First-principles data

Within DFT (r2SCAN), W-doped Zn2SnO4 (P4122) with 6.25% of the Sn sites substituted (7.7×10²⁰ cm⁻³) (non-SOC calculation, ordered array of neutral impurities, host at its undoped r2SCAN lattice constants) (remark: not checked against measurements; dopant states pin the Fermi level, so the carrier count is an estimate) is found to have a tungsten character of the conduction band edge of 9.3 % and an exchange splitting of the conduction band minimum (minority minus majority spin) of 0.023 eV.

An O atom (bonded to 2 Ga and 2 Zn; to 2 Ga and 1 Zn without the defect; 3.68 Å from the defect) at interstitial H (charge -1; as a hydroxyl; nearest metals Zn at 2.3 Å, Zn at 2.4 Å, Ga at 2.6 Å, Zn at 2.9 Å and Ga at 2.9 Å) in amorphous Ga-Zn oxide (Ga:Zn = 1:1) was studied in DFT (r2SCAN) (remark: such values missed their lab check; a learned potential made the glass; metals trap two of the electrons; includes a lasting rearrangement of the glass; the sign means little, as η is near 1), where its ¹⁷O quadrupolar coupling constant C_Q equals 3.64 MHz and its asymmetry η_Q of the quadrupole coupling tensor equals 0.94.

A complex of substitutional molybdenum on the tungsten site and substitutional chlorine on the selenium site in 2H-WSe2 (2H, expt. lattice, +1 charge state) was studied in DFT (r2SCAN) (remark: such values missed their lab check, which had only other elements), where its mean Se 3d BE shift vs. defect-free bulk in the initial-state approximation (2 atoms 4.2 Å from the defect centre, higher-valued of 2 groups at this distance) equals 0.44 eV, its initial-state chemical shift of the tungsten 4f binding energy for one atom 4.2 Å from the centre of the defect, referenced to the perfect lattice equals 0.36 eV and its initial-state chemical shift of the Se 3d binding energy with respect to the defect-free host, averaged over 2 atoms located 4.8 Å from the center of the defect equals 0.43 eV.

Within DFT (r2SCAN), Ge (Fd-3m) with Mn on 1.56% of the Ge sites (6.8×10²⁰ cm⁻³) (periodic array of neutral dopants, at the undoped r2SCAN lattice, no spin-orbit coupling, conduction band edge taken at L) (remark: not checked against measurements; its carriers are neither clearly free nor bound; the valence band edge is ill-defined) is found to have a centroid of the lowest minority-spin Mn d-derived conduction-band level above the VBM of 1.32 eV, a lower band edge of the lowest minority-channel Mn d resonance in the conduction band with respect to the VBM of 0.820 eV, an upper band edge of the lowest minority-channel Mn d state in the conduction band relative to the VBM of 2.05 eV, a filling fraction of the lowest-lying minority-spin Mn d state in the conduction band of 0.0 % and a localisation on the Mn atom of the lowest minority-spin Mn d band in the conduction band of 43 %.

Within RPBE on r2SCAN geometries, the recoil ejection of HfCl3 from the surface of chlorinated monoclinic HfO2(-111) (2.3 terminal Cl nm⁻², 6.9 bridging Cl nm⁻²) (whole-group outward normal kick of HfCl3 (shared ligands counted), surface bonds 4 Hf-O + 5 Cl-Hf, Hf depth 2.16 Å below the highest atom, 1.31 nm² cell at 0 K) (remark: not checked against measurements) is found to have a ΔE for removal of neutral HfCl3 to infinity (all atoms frozen) of 11.65 eV.

Within r2SCAN+rVV10 + harmonic transition-state theory, an S vacancy near the interface of an amorphous HfO2 layer on a MoS2 monolayer (1.5 Å into the monolayer MoS2 from interface 2, total charge 0, reaction: the S vacancy + H2 → 2 H on its cations) (remark: one path at one site in one model; a lower spin state wasn't relaxed; only H's modes are counted; no tunnelling; not checked against measurements) is found to have a ratio of forward rate constants for H and D, k_f(H)/k_f(D), at 125 °C of 1.8, a ratio of forward rate constants for H and D, k_f(H)/k_f(D), at 400 °C of 1.6, a factor by which the reverse reaction is faster with hydrogen than with deuterium at 125 °C of 1.1 and a factor by which the reverse reaction is faster with hydrogen than with deuterium at 400 °C of 1.1.

a single Pt adatom at an A step (with a square microfacet) of Cu(111) was studied in r2SCAN+rVV10 (remark: this method missed its lab check on metal adatoms; the adatom is metastable, as it's lower once it enters or rearranges the surface), where its adatom adsorption energy at the lower step edge, referenced to the isolated atom (negative if bound) equals -5.945 eV.

Within DFT (r2SCAN), an O atom (bonded to 2 Ga and 1 Zn; 3.87 Å from the defect) at an O vacancy holding two H (charge +2; as one H on metal and a hydroxyl; the missing O was bonded to 1 In, 1 Ga and 1 Zn; nearest metals Ga at 2.1 Å, Zn at 2.2 Å, In at 2.7 Å, Ga at 2.8 Å and Zn at 3.1 Å) in amorphous indium gallium zinc oxide with an atomic ratio of In:Ga:Zn = 1:4:1 (remark: not checked against measurements; a learned potential made the glass; without the cell's charged background, about 0.2 eV higher per unit of positive charge; with the core hole its sign may differ) is found to have an O 1s binding energy shift in the initial-state approximation, relative to the O mean in the pristine film of 0.53 eV and an initial-state contribution to the O 1s binding energy shift, referenced to the same atom with no defect present of 0.11 eV.

the dissociation step *RuH2(PF3)4 → *RuH2(PF3)3 + *PF3 on O/Ru(0001) with 7.5 O atoms per nm² already on the surface (A = 1.59 nm²) was studied in harmonic transition-state theory on r2SCAN+rVV10//rev-vdW-DF2 (remark: the same calculation in rev-vdW-DF2 missed its lab check on clean surfaces' barriers; an adsorbed state may be short-lived; it may split as it lands; an earlier saddle may be higher; may be too fast, as any rise to the separated fragments isn't counted; further bonds break past the saddle), where its log10 of the forward rate constant in s⁻¹ at 200 °C equals 9.6, its log10 of the forward rate constant in s⁻¹ at 300 °C equals 10.1 and its log10 of the forward rate constant in s⁻¹ at 400 °C equals 10.4.

Interstitial As in zinc-blende ZnS (space group F-43m) was studied in DFT (r2SCAN) (remark: the guest may have taken a host atom's site), where its Bader charge of the As atom in charge state +3 equals 0.87 e.

the aqueous cleavage of the Si-Si bond of Si(OH)2-Si on an edge of a ten-atom cage cut from silicon and capped with H, as on a (100) face (a cluster model of silicon) by water (helped by H3PO4) (3 further explicit waters, etchant at 1 mol/L, associative path) was studied in LC-ωPBE-D3(BJ)/SMD//B3LYP-D4 (remark: this method missed its lab check), where its Gibbs free energy of the product complex relative to the separated reactants at 25 °C equals -52.6 kJ/mol.

a substrate-free film of 7 cation planes cut parallel to (100) from a halite-type MgO crystal (Fm-3m) (3x3 cell, bare film, Ba-doped at 1 Mg sites, cell area 79 Å², dopants in the 2nd cation layer) was studied in PBEsol on r2SCAN+rVV10 geometries (remark: not checked against measurements), where its solution energy (taking up rock-salt BaO and giving off rock-salt MgO) equals 4.596 eV per Ba and its change in vacuum-level offset upon doping (face nearer the dopants minus far face) equals -0.16 eV.

Within ωB97X-D3(BJ), the transition state of the gas-phase ligand exchange Ir(acac)(cod) + TiCl4 → Ir(cod)Cl + Ti(acac)Cl3 (singlet path, step 1 of 2; acac: acetylacetonate, cod: 1,5-cyclooctadiene) is found to have an imaginary frequency magnitude of 19 cm-1 and a total Hirshfeld charge of the reactant 1 fragment of 0.20 e.

the adsorbed-state conversion of Hf(NH3)I2 into Hf(NH2)(HI)I on (100)-oriented HfN with hafnium/nitrogen surface termination was studied in rev-vdW-DF2 (remark: this method puts whole depositions too far uphill), where its surface reaction energy ΔE, each adsorbate in its own cell equals 1.34 eV.

Within HSE06-D3//r2SCAN+rVV10, AlEt3 adsorbed on fluorinated bixbyite Y2O3(111), with 3.1 bridging F per nm² (molecularly adsorbed at 0.52 per nm²) (remark: not checked against measurements; counts from the monomer, though the vapour can be largely dimers) is found to have an adsorption energy, defined as E(adsorbate/surface) − E(surface) − E(free adsorbate) of -2.90 eV.

Within hybrid DFT (HSE06), substitutional tin on the boron site in cubic BAs (most stable geometry for each charge state) (remark: not checked against measurements) is found to have a diagonal component of the isotropic elastic dipole tensor, P_11 = P_22 = P_33 (charge state +1, E_F at VBM, positive for lattice expansion) of 22.1 eV.

A complex of selenium at a substitutional site and platinum at a substitutional site in Si (spin magnetic moments of 0 and 1 μB in charge states +2 and +1, respectively) was studied in DD-r2SCAN (remark: such values missed their lab check), where its relaxation energy in charge state +2, from the equilibrium geometry of charge state +1 equals 0.12 eV, its S (q = +2, from the q = +1 geometry) equals 6.3, its ħΩ (charge +2, +2/+1 configuration coordinate) equals 20 meV, its relaxation energy in charge state +1, from the equilibrium geometry of charge state +2 equals 0.12 eV, its S (q = +1, from the q = +2 geometry) equals 6.2 and its ħΩ (charge +1, +2/+1 configuration coordinate) equals 20 meV.

The step along [001] on the (110) surface of Ir (space group Fm-3m) (unreconstructed, one layer high, from the vicinal (430) surface with terraces 9.5 Å wide) was studied in RPBE on rescaled PBEsol geometries (remark: the same calculation in r2SCAN+rVV10 missed its lab check; not converged with the slab's thickness or the k-mesh), where its step formation energy E_step per unit cell along the step equals 253 meV and its step formation energy β per unit length equals 65.1 meV/Å.

Within DFT (r2SCAN), wurtzite-type AlN with indium substituted on 8.33% and gadolinium on 8.33% of the cation sites (unstressed single-domain crystal, disorder represented by a single Al40In4Gd4N48 quasirandom cell) (remark: the same calculation in r2SCAN+rVV10 missed its lab check) is found to have a piezo coefficient d33 of 6.1 pm/V, a piezo coefficient d31 of -2.6 pm/V, a piezo coefficient d15 of -3.7 pm/V and an effective piezoelectric coefficient d33,f of a clamped film along c of 4.36 pm/V.

C_{i} diffusion in sinoite (Si2N2O) (path: the lowest for long-range travel along one line, charge -2) was studied in DFT (PBEsol) (remark: not checked against measurements), where its migration energy equals 2.16 eV.

Within HISS, an ordinary bond between two Si atoms with extra Cl close to where SiO2 meets the (001) face of silicon (interface model 3) (1.6 Å deep in Si, measured from interface 1) (remark: one site in one model; the passivant doesn't stay bonded at the defect; the defect moves or rebonds away from this site; its depth differs with its charge; not checked against measurements) is found to have a binding energy E_b referenced to an isolated Cl atom, positive for a bound state, with the defect charge unchanged at 0 of 1.48 eV and a binding energy relative to an isolated Cl atom with the Fermi level at Si midgap (positive = bound) of 1.48 eV.

the reaction of adsorbed NH3 with adsorbed O to form adsorbed NH2 and OH on the Si-terminated (210) surface of HfSi (lattice constants b < c < a) was studied in rev-vdW-DF2, where its breaking N-H bond distance at the TS equals 1.44 Å, its H–O distance in the transition state, forming bond equals 1.16 Å, its magnitude of the imaginary frequency at the transition state in the rigid-slab approximation equals 897 cm-1, its Q_ads^TS (Bader, net) equals -1.25 e and its zero-point energy contribution to the forward activation barrier equals -0.16 eV.

Within DFT (PBEsol), the band of the antisymmetric Ru-C stretch of CH bonded to two C and Ru (2 modes per cell) at the reacting site after the step O-H* + RuCp2 → O-Ru(C5H5)* + CpH on hydroxylated (0001) surface of α-Al2O3 at a bridging OH coverage of 15.3 nm⁻² (simulation cell of 1.4 nm²) (remark: the product may have lower forms) is found to have an average length of the bonds undergoing the stretching vibration of 2.095 Å.

A Zr atom (in C9H24N3Zr; bonded to 3 N, and to 2 N of the surface) of the adsorbed product of the step N-H* + Zr(NEtMe)4 → N-Zr(NEtMe)3* + HNEtMe on β-Si3N4(0001) (6.0 NH2/nm², 6.0 NH/nm²) (adsorbate coverage of 0.67 per nm²) was studied in r2SCAN+rVV10 (remark: the product may have lower forms), where its d_min(Zr–N) equals 2.08 Å, its maximum bond distance r_max(Zr–N) equals 2.12 Å, its minimum adsorbate–substrate bond length d(Zr–N) equals 2.13 Å, its longest Zr–N bond length to the surface equals 2.72 Å and its vertical distance above the highest heavy atom of the adsorbate-free surface equals 1.6 Å.

Within HSE06 on r2SCAN geometries, an O atom (bonded to 3 Ga; 3.89 Å from the defect) at interstitial H (charge +1; as a hydroxyl; nearest metals Ga at 2.3 Å, Ga at 2.4 Å, Ga at 2.7 Å, Ga at 2.9 Å and Ga at 3.1 Å) in amorphous gallium zinc oxide with an atomic Ga:Zn ratio of 5:1 (remark: such values missed their lab check; a learned potential made the glass) is found to have a ¹⁷O quadrupolar coupling constant C_Q of 6.36 MHz.

Within r2SCAN-D4//ωB97X-D3(BJ), the gas-phase dissociative ionization e⁻ + PH(NEt2)2 → PH(NEt2) + NEt2⁺ (rearranged) + 2 e⁻ (remark: not checked against measurements) is found to have a minimum energy thermochemically required for the reaction at 0 K of 7.70 eV.

The band of the O-H stretch of weakly hydrogen-bonded OH bonded to Si (the lower in wavenumber of 2 such; 2 modes per cell) at the reacting site before the step O-H* + SiMe2(NMe2)2 → O-SiMe(NMe2)2* + CH4 on α-cristobalite SiO2(101) with 4.9 single silanols per nm² (1.6 nm² cell) was studied in rev-vdW-DF2 (remark: such values missed their lab check in r2SCAN+rVV10), where its harmonic vibrational frequency (intensity-weighted average) equals 3539 cm-1.

A C atom (bonded to 3 H and N; one of 8 alike) of intact adsorbed Ti(NMe2)4 on clean MgO(100) (adsorbate coverage of 0.71 per nm²) was studied in PBEsol ΔSCF on r2SCAN+rVV10 geometries (remark: not checked against measurements), where its core-level C 1s binding-energy shift relative to C bonded to 3 H and N in gaseous Ti(NMe2)4, a mean over 8 such atoms equals -0.70 eV.

CH2CCH2O* on Co(0001) was studied in rev-vdW-DF2, where its Bader charge on the adsorbate (net) equals -1.00 e, its adsorption-induced work function shift Δφ for a surface area of 0.85 nm² per adsorbate equals -0.69 eV and its harmonic ν_max of the adsorbate equals 2989 cm-1.

Within DFT (r2SCAN), beryllium diffusion via vacancies in RhSi (space group Pnma) (at a Si lattice site with a paired Si vacancy, cell axes ordered b < a < c) is found to have a Bader charge on Be at the saddle point of 1.56 e, a magnetic moment of Be at the transition state of 0 Bohr magnetons, a transition-state relaxation volume of -5.4 Å^3, a closest Be-Rh contact in the saddle-point configuration of 2.19 Å and a closest Be-Si contact in the saddle-point configuration of 2.40 Å.

Within ωB97M-V//r2SCAN+rVV10, the reaction Mn* + 2 Cl* + CH3COOH(g) → Mn vacancy + MnCl(CH3COO)(g) + HCl(g) at a top Mn atom (originally bonded to 5 Cl) on MnCl2(10-14) facet (cell area 1.58 nm²) (remark: r2SCAN+rVV10 missed its lab check on which materials etch) is found to have an energy change of the overall reaction per etched atom of 3.21 eV.

TiO2 (space group P42/mnm) (rutile-type, [001] uniaxial tension, all other stress components relaxed) was studied in DFT (r2SCAN) (remark: past the first instability in r2SCAN), where its deformation energy ΔE at 45% strain in tension equals 1029.7 meV/atom.